Computed values

DD-r2SCAN run on monoclinic hafnium oxide (P21/c), vanadium on the Hf site, net spin 0 μB at charge +1 and 1 μB at charge 0 finished: donor level (+/0) above Ev = 1.84 eV, donor level (+/0) below Ec = 4.74 eV
scalar-relativistic LDA run on free pair of neutral chlorine and zirconium atoms, lowest electronic state found, head-on collision, by centre-of-mass energy (remark: not checked against measurements) finished: closest-approach distance at 1000 eV = 0.539 Å, closest-approach distance at 3000 eV = 0.3681 Å
LAK on r2SCAN geometries run on a-In-Ga-O (cation ratio In:Ga = 1:2), O atom (bonded to 1 In and 2 Ga; 3.69 Å from the defect) at an O vacancy holding one H (charge -1; as H on metal; the missing O was bonded to 2 In and 1 Ga; nearest metals Ga at 1.5 Å, In at 2.0 Å, In at 2.4 Å, Ga at 3.0 Å and Ga at 3.4 Å) (remark: such values missed their lab check; a learned potential made the glass; metals trap two of the electrons, and in HSE06 such forms are almost never as stable as charge +1) finished: C_Q(¹⁷O) = 4.41 MHz
RPBE//rev-vdW-DF2 run on the reaction SiClF3* → SiClF2* + F* on Ru/Si-terminated CsCl-type RuSi(110) (remark: the saddle is mainly another motion than the bond's breaking) finished: transition-state level on the energy profile, with the gas-phase reactant as zero = 1.51 eV
PBE0-D3(BJ)//ωB97X-D3(BJ) run on dissociative electron ionisation of isolated SnCl(NH2)3 (products: SnCl(NH2)2, NH2⁺, 2 e⁻) (remark: not checked against measurements) finished: thermodynamic threshold (T = 0 K) = 14.03 eV
HSE06-D3//r2SCAN+rVV10 run on N2O on β-Si3N4(0001) with 6.0 F and 6.0 NH per nm², coverage 0.67 per nm², intact (remark: not checked against measurements) finished: adsorption energy E_ads (negative = exothermic) = -0.23 eV
r2SCAN+rVV10//rev-vdW-DF2 run on reaction 5 Rh(acac)3(g) + 3 SiHCl3(g) + 21/2 H2(g) → Rh5Si3(s) + 15 CH3CCH(g) + 15 CH2CO(g) + 9 HCl(g) + 15 H2O(g), acac: acetylacetonate (remark: this method missed its lab check, putting depositions too far uphill) finished: ΔE_elec of reaction = 51.63 eV, free energy of reaction, ΔGr, at 200 °C and a partial pressure of 1 bar for each gas = 19.07 eV, free energy of reaction, ΔGr, at 300 °C and a partial pressure of 1 bar for each gas = 12.79 eV, free energy of reaction, ΔGr, at 400 °C and a partial pressure of 1 bar for each gas = 6.59 eV
r2SCAN run on cubic yttrium oxide, Si on the Y site, charge -1, C1 symmetry, atom: the defect's Si, with 3 O and 3 Y as neighbours finished: highest local vibrational mode (LVM) frequency with only this atom allowed to move = 546 cm⁻¹, second-highest vibrational wavenumber from the single-atom partial Hessian (all other atoms frozen) = 524 cm⁻¹, Einstein-oscillator wavenumber ν̃_E for one atom vibrating along its axis of smallest force constant in an otherwise rigid lattice = 458 cm⁻¹
r2SCAN run on interstitial O in amorphous In-Ga-Zn oxide (In:Ga:Zn = 1:1:4), charge -1, with O bonded to Ga at 1.89 Å, Zn at 1.95 Å, Zn at 1.95 Å (remark: a learned potential made the glass) finished: Bader partial charge on that oxygen = -1.14 e
RPBE run on a 5-atom In cluster on Ru(0001), with a full layer of H in fcc hollows, lowest form found, unreacted with the surface (remark: the same calculation in r2SCAN+rVV10 missed its lab check; a larger cell may hold a lower, longer shape) finished: Eb/n relative to isolated adatoms (positive = attractive) = -0.06 eV, single-atom removal energy, referenced to an isolated adatom on the surface = -0.10 eV, Eb/n relative to isolated gas-phase atoms (positive = bound) = 1.84 eV, E_3 + E_2 − EN (adsorbed clusters, N the total number of atoms) = -0.11 eV
r2SCAN run on wurtzite AlN with Mg on 8.33% of the cation sites and Ti on 8.33% of the cation sites, (0001) film at +3% biaxial strain, one quasi-random Al40Mg4Ti4N48 cell (remark: the same calculation in HSE06 missed its lab check) finished: calculated electronic band gap (counting any defect levels) = 2.1 eV
a mean-field microkinetic model on r2SCAN+rVV10//rev-vdW-DF2 (worse than guessing on published processes) run on thermal ALD of Ni2Si on Ni-terminated δ-Ni2Si(100) (axes b < a < c) from Ni(dmap)2, then SiCl4, then H2, doses: 10 Pa for 2 s then 100 Pa for 10 s then 100 Pa for 10 s, with 5 s purges, dmap: 1-dimethylamino-2-propoxide (remark: this model missed its lab check; growth from the precursor alone may be false; the model has no sink for the precursor's carbon, so any that stays limits growth; no sign that the precursor is stable; the window has gaps; a dose's limit may be the assumed depth at some temperatures) finished: upper temperature limit of the ALD window (scanned from 50 to 400 °C) = 400 °C
LAK ΔSCF on r2SCAN geometries run on low-density amorphous InGaZnO4 (5.24 g/cm³), In atom (with a share of the trapped electrons; neighbours O at 2.11, 2.15 and 2.17 Å; nearest metal Ga at 2.61 Å; 3.44 Å from the defect) at an O vacancy holding one H (charge -1; as H on metal; the missing O was bonded to 2 Ga and 1 Zn; nearest metals Ga at 1.7 Å, Ga at 1.8 Å, Zn at 3.1 Å, Zn at 3.3 Å and In at 3.4 Å) (remark: not checked against measurements; a learned potential made the glass; metals trap two of the electrons, and in HSE06 such forms are almost never as stable as charge +1; without the cell's charged background, about 0.2 eV higher per unit of positive charge) finished: In 3d core-level binding energy shift relative to the In average in the defect-free film = -0.03 eV
optB88-vdW//rev-vdW-DF2 run on elementary step *Ta(N(CH3)2)4 → *Ta(N(CH3)2)3 + *N(CH3)2 over the Si-terminated TaSi2 (10-12) facet (remark: this method puts whole depositions too far uphill) finished: ΔE_rxn (species adsorbed separately) = -1.60 eV
r2SCAN+rVV10 run on monoclinic (P21/c) HfO2 with Gd on 6.25% of the cation sites and compensating vacancies on 1.56% of the O sites, clamped to the polar phase's (001) plane at +1% biaxial strain, in its own lowest orientation, one quasi-random Hf30Gd2O63 cell finished: mean qB(Gd) = 2.20 e, mean qB(Hf) = 2.72 e, mean qB(O) = -1.36 e
r2SCAN run on P substituting for W at the (114)[1-10] symmetric tilt grain boundary in C11b WSi2, one solute atom per 0.82 nm² (remark: not checked against measurements) finished: E_seg at the most stable segregation site, relative to a substitutional site in bulk WSi2 (negative if bound) = -2.54 eV
ωB97X-D3(BJ) run on gas-phase formation of GaH(C2H5)2 and AlH2(C2H5) from Ga(C2H5)3 and AlH3 via ligand exchange finished: first reactant's reacting Ga–C bond length = 1.98 Å, Ga–C Mayer bond order in the first reactant (reacting bond) = 1.01, Hirshfeld partial charge on the Ga atom of the first reactant = 0.50 e, R_Al–H (reacting bond in reactant 2) = 1.59 Å, Mayer's bond order for the reacting aluminum-hydrogen bond in the second-listed reactant = 0.95, net atomic charge of Al in the second reactant from Hirshfeld analysis = 0.49 e
r2SCAN-D4//ωB97X-D3(BJ) run on the gas-phase dissociative electron attachment e⁻ + PdMe → Pd⁻ + CH3 (remark: not checked against measurements) finished: thermodynamic threshold (T = 0 K) = 1.32 eV
rev-vdW-DF2 run on interstitial F atom beneath the θ-CuAl2(001) surface with Al termination, the most weakly bound atom of an adsorbed layer of 9.6 F atoms/nm² (7 per cell), with the others left on the surface, most stable site 2.15 to 5 Å deep (remark: the layer reconstructs the surface, and other reconstructions may be lower) finished: magnitude of the largest host-atom displacement from all F in the simulation cell = 2.55 Å, substrate distortion energy E_dist per cell from all fluorine atoms combined = 3.47 eV
r2SCAN + one-dimensional multiphonon theory with HSE06 coupling run on alpha-alumina, Rh interstitial, net spin 2 μB at charge +1 and 1 μB at charge 0 (remark: from an extrapolated curve; other routes probably dominate; near or past the s-wave limit, so it only shows fast capture; such values missed their lab check badly, and real capture can be far faster) finished: direct nonradiative multiphonon electron capture cross section at T = 300 K, initial charge state +1 = 4.3e-13 cm²
LAK on r2SCAN geometries run on a-Ga-Zn-O (cation ratio Ga:Zn = 1:1), Zn atom (with a share of the trapped electrons; neighbours O at 2.00, 2.01 and 2.06 Å; nearest metal Ga at 2.56 Å; 1.79 Å from the defect) at an O vacancy (charge 0; the missing O was bonded to 1 Ga and 3 Zn; nearest metals Zn at 1.5 Å, Ga at 1.7 Å, Zn at 1.8 Å, Zn at 2.5 Å and Ga at 3.3 Å) (remark: such values missed their lab check; a learned potential made the glass; the sign means little, as η is near 1) finished: ⁶⁷Zn NQCC (C_Q) = 16.1 MHz, quadrupolar asymmetry parameter ηQ = 0.97
HSE06 run on magnesium oxide (MgO), Hg on the Mg site, in its lowest form at each charge (remark: the supercell may bias an open shell's anisotropy; not checked against measurements) finished: principal value of the isotropic elastic dipole tensor, P, for q = +2 and EF = E_VBM (positive = expansive) = 11.8 eV
RPBE//rev-vdW-DF2 run on the reaction SiN(CH3)2* → N(CH3)2* + Si* on Mo(111) finished: transition-state energy relative to the adsorbed reactant = 0.28 eV
optB88-vdW//rev-vdW-DF2 run on ScBr2* + H* → ScBr* + HBr* on Al3Sc(111) (Al/Sc termination) (remark: this method puts whole depositions too far uphill) finished: ΔE_rxn (species adsorbed separately) = 2.81 eV
harmonic transition-state theory on rev-vdW-DF2 run on dissociation of adsorbed CHOH into adsorbed CH and OH on the Al-terminated Al3Ta(110) surface (remark: this method missed its lab check on barriers) finished: log10 of the forward rate constant in s⁻¹ at 200 °C = 12.8, log10 of the forward rate constant in s⁻¹ at 300 °C = 12.9, log10 of the forward rate constant in s⁻¹ at 400 °C = 12.9, log10 of the reverse rate constant in s⁻¹ at 300 °C, per site at unit coverages = -3.4
r2SCAN-D4//PBE0-D3(BJ) run on gas-phase reaction [Lu(OEt)3]2 → 2 Lu(OEt)3 (remark: not checked against measurements) finished: ΔH_diss at 298 K = 303.4 kJ/mol
PBE0-D3(BJ) run on gaseous ZrCl3(OMe) finished: dipole moment = 3.45 D, HOMO eigenvalue = -9.17 eV, calculated HOMO/LUMO gap, ΔEH-L = 7.32 eV, zero-point vibrational energy (ZPVE) = 119.1 kJ/mol, standard molar entropy S°_m(298 K) = 412 J/(mol K), harmonic frequency of the mode with the highest IR intensity = 1213 cm⁻¹
r2SCAN+rVV10 run on BMe3 adsorbed on hydroxylated monoclinic ZrO2(-111), with 4.5 bridging OH per nm², coverage 0.75 per nm², intact (remark: a bond of the surface opens) finished: shortest bond length between an C atom of the adsorbate and an Zr atom of the surface = 2.85 Å, shortest bond length between an B atom of the adsorbate and an O atom of the surface = 1.58 Å, largest adsorption-induced change in B-C bond length = 0.093 Å, largest adsorption-induced change in C-H bond length = 0.016 Å
harmonic transition-state theory on r2SCAN+rVV10//rev-vdW-DF2 run on CH3OH(ads) → CH2OH(ads) + H(ads) on Rh(111) at a CO precoverage of 6.0 nm⁻², 1.01 nm² cell (remark: the same calculation in rev-vdW-DF2 missed its lab check on clean surfaces' barriers; the slab's lower magnetic state isn't used) finished: log10 of the forward rate constant in s⁻¹ at 200 °C = 6.6, log10 of the forward rate constant in s⁻¹ at 300 °C = 7.6, log10 of the forward rate constant in s⁻¹ at 400 °C = 8.4, log10 of the reverse rate constant in s⁻¹ at 300 °C, per site at unit coverages = 6.9
rev-vdW-DF2 run on the reaction SiClF3* → SiClF2* + F* on Si-terminated C54-TiSi2(111) (remark: DFT didn't follow the whole path) finished: TS Si···F distance (bond cleavage) = 1.74 Å, imaginary frequency of the transition state (magnitude, rigid slab) = 66 cm⁻¹, net Bader charge on the adsorbate in the activated complex = -0.45 e, zero-point energy correction to the forward activation energy = -0.04 eV
HISS run on a C dangling bond (backed by three C, a C on a Si site of the top layer) near the interface of SiO2 on the polar faces of 4H-SiC (model 4), 1.1 Å into the 4H-SiC from interface 1, the Si face, (0001), of 4H-SiC against SiO2 (remark: one site in one model; shallow levels aren't counted) finished: equilibrium defect charge at EF − EV = 0, referenced to the 4H-SiC valence band = 1 e, equilibrium charge state at EF = EC in 4H-SiC = 0.00 e
transition-state theory on ωB97M-V//r2SCAN+rVV10 run on H-covered Si0.5Ge0.5(100)-(2×1) in which both atoms of every dimer carry one H each, reaction Si-H* + SiMe3(NMe2) → Si-SiMe3* + HNMe2 (SiMe3(NMe2) = (dimethylamino)trimethylsilane), 1.22 nm² cell, gas at 10 Pa (remark: r2SCAN+rVV10 missed its lab check on sticking probabilities; one random arrangement of the alloy; with estimated vibrations) finished: lg(r_net / s⁻¹) per site, competing pathways excluded, T = 150 °C = -13.3, lg(r_net / s⁻¹) per site, competing pathways excluded, T = 250 °C = -11.1, lg(r_net / s⁻¹) per site, competing pathways excluded, T = 350 °C = -9.6, lg(r_net / s⁻¹) per site, competing pathways excluded, T = 450 °C = -8.5